{"compound": "SiHCl2 on IrSi(011) (axes b < a < c), Si termination, precovered with 8.9 Cl per nm²", "system": "lateral cell area: 1.57 nm²", "method": "optB88-vdW//rev-vdW-DF2", "remark": "the same calculation in rev-vdW-DF2 missed its lab check on clean surfaces; the layer rearranges into a higher form than its reference, and a lower one may exist; an adsorbed state may be short-lived", "formation energy (gas-phase references: HCl, SiH4, H2) [eV]": -1.98, "ΔE_ads relative to the clean surface (positive = weaker adsorption) [eV]": 1.25}
{"compound": "C-for-Si substitution in the near-interface region of the SiO2/4H-SiC(11-20) stack", "system": "6.8 Å into the 4H-SiC from interface 1, at a site bonded to 4 C, Fermi level at the VBM of 4H-SiC, against graphite and Si", "method": "DFT-HSE06", "remark": "one site in one model; not checked against measurements", "E^f (q = 0) [eV]": 3.80}
{"compound": "substitutional Mg on an Al site near the amorphous Al2O3/amorphous InGa3Zn2O8 interface", "system": "0.0 Å into the amorphous InGa3Zn2O8 from interface 1, at a site bonded to 5 O, Fermi level at the VBM of amorphous InGa3Zn2O8, against hcp Mg and fcc Al", "method": "DFT-r2SCAN", "remark": "one site in one model; not checked against measurements", "E^f (q = +1) [eV]": 3.93, "E^f (q = -1) [eV]": 3.85}
{"compound": "SiH2Cl on the N(CH3)2-modified NbSi2(10-12) slab (silicon termination, initial N(CH3)2 surface density 3.9 per nm²)", "system": "lateral cell area: 1.53 nm²", "method": "rev-vdW-DF2", "remark": "this method missed its lab check on clean surfaces", "formation energy (gas-phase references: SiH4, HCl, H2) [eV]": -1.50, "ΔE_ads relative to the clean surface (positive = weaker adsorption) [eV]": 0.28}
{"compound": "CHCCHCCHO adsorbed on the Rh(100) surface", "method": "RPBE//rev-vdW-DF2", "remark": "the same calculation in rev-vdW-DF2 missed its lab check", "formation energy (gas-phase references: CH4, H2O, H2) [eV]": 6.96}
{"compound": "Ni(CO)3 adsorbate on the silicon-terminated (111) face of NiSi2 already covered by 15.6 additional silicon atoms per square nanometer", "system": "lateral cell area: 1.15 nm²", "method": "rev-vdW-DF2", "remark": "this method missed its lab check on clean surfaces", "formation energy (reference phases: Ni(s), CH4(g), H2O(g), H2(g)) [eV]": 5.31}
{"compound": "Cp adsorbed on Ni-terminated δ-Ni2Si(100) (axes b < a < c) precovered with 15.3 Si per nm²", "system": "lateral cell area: 1.05 nm²", "method": "rev-vdW-DF2", "remark": "this method missed its lab check on clean surfaces", "ΔE_f [CH4(g)/H2(g) reference] [eV]": 5.22, "ΔE_ads relative to the clean surface (positive = weaker adsorption) [eV]": 0.73}
{"compound": "Co/Si-terminated CoSi2(110) with adsorbed cyclo-C(CH2CH3)(SiH2)CHCHCHCH", "method": "optB88-vdW//rev-vdW-DF2", "remark": "the same calculation in rev-vdW-DF2 missed its lab check", "formation energy (gas-phase references: CH4, SiH4, H2) [eV]": 5.30}
{"compound": "SiH3SiH2(ads) on Si-terminated t-MoSi2(112) (O precoverage = 7.3 nm⁻²)", "system": "lateral cell area: 1.24 nm²", "method": "r²SCAN+rVV10//rev-vdW-DF2", "remark": "the same calculation in rev-vdW-DF2 missed its lab check on clean surfaces; the surface itself rearranges; the layer rearranges into a lower form than its reference; may include a further rebuilding of the surface", "ΔE_f [SiH4(g)/H2(g) reference] [eV]": -0.85, "ΔE_ads relative to the clean surface (positive = weaker adsorption) [eV]": 0.11}
{"compound": "interstitial H in the near-interface region of the Al2O3/In0.5Ga0.5As(110) system", "system": "0.2 Å into the amorphous Al2O3 from interface 2, the lower (110) face of In0.5Ga0.5As against Al2O3, bonded to 1 As at charge +1, bonded to 1 Al + 1 Ga at charge -1, Fermi level at the VBM of In0.5Ga0.5As, against H2 molecules", "method": "DFT-r2SCAN", "remark": "one site in one model; not checked against measurements", "E^f (q = +1) [eV]": -0.11}
{"compound": "single F-for-O substitution in an amorphous oxide with cation composition In:Ga:Zn = 1:1:2", "system": "O site with initial bond lengths O–Zn 1.93, 2.01, 2.11 Å and O–In 2.08 Å, Fermi level at the CBM, chemical potentials from ½F2 and ½O2", "method": "HISS", "remark": "a learned potential made the glass; not checked against measurements; one site in one model; includes a lasting rearrangement of the glass", "defect formation energy E^f[X^q] for q = +1 [eV]": -0.61}
{"compound": "an interstitial N2 molecule in amorphous InGaZnO4 (cooled at 3 K/ps)", "system": "at a site beside a void where it rests at charge 0 as an N2 molecule, with N bonded to no metal, and N bonded to no metal, Fermi level at the conduction band minimum, against N2 gas", "method": "HSE06 (relaxed in HSE06)", "remark": "a learned potential made the glass; not checked against measurements; without dispersion; one site in one model; includes a lasting rearrangement of the glass", "defect formation energy E^f[X^q] for q = 0 [eV]": 1.49}
{"compound": "NH2NH* on Ru(10-15) at an acac precoverage of 1.8 nm⁻²", "system": "1.69 nm² cell, acac: acetylacetonate", "method": "RPBE//rev-vdW-DF2", "remark": "the same calculation in rev-vdW-DF2 missed its lab check on clean surfaces", "ΔE_f [NH3(g)/H2(g) reference] [eV]": 1.22}
{"compound": "oxygen interstitial near the heterointerface of an amorphous ZrO2 film on amorphous Al2O3", "system": "1.5 Å into the amorphous Al2O3 from interface 1, bonded to 1 Al + 3 Zr at charge +2, bonded to 3 Al + 1 Zr at charge -2, Fermi level at the VBM of amorphous ZrO2, against O2 molecules", "method": "DFT-r2SCAN", "remark": "one site in one model; includes a wider rearrangement of the stack; not converged with the cell's size; not checked against measurements", "E^f (q = -2) [eV]": 1.84}
{"compound": "interstitial O near the SiO2/Si0.75Ge0.25(001) interface, with Si0.75Ge0.25 strained to match Si", "system": "2.5 Å into the Si0.75Ge0.25 from interface 1, bonded to 2 Si at charge 0, Fermi level at the VBM of Si0.75Ge0.25, against O2 molecules", "method": "DFT-HSE06", "remark": "one site in one model; not converged with the cell's size; not checked against measurements", "E^f (q = 0) [eV]": -3.14}
{"compound": "gallium interstitial near the heterointerface of an amorphous Al2O3 film on amorphous InGaZn4O7", "system": "0.2 Å into the amorphous Al2O3 from interface 1, bonded to 4 O at charge +3, bonded to 3 O + 2 Zn at charge +1, Fermi level at the VBM of amorphous InGaZn4O7, against α-Ga", "method": "DFT-r2SCAN", "remark": "one site in one model; not converged with the cell's size; not checked against measurements", "E^f (q = +2) [eV]": -1.90}